Simulation summary

CHCHCHCO adsorbed on Cu(111); rev-vdW-DF2; shortest C-Cu distance (adsorbate C, surface Cu): 1.98 Å; shortest O-Cu distance (adsorbate O, surface Cu): 2.03 Å; longest C–H bond in the adsorbed species: 1.11 Å; maximum C–C bond distance in the adsorbate: 1.41 Å; d_C–O of the adsorbed species: 1.29 Å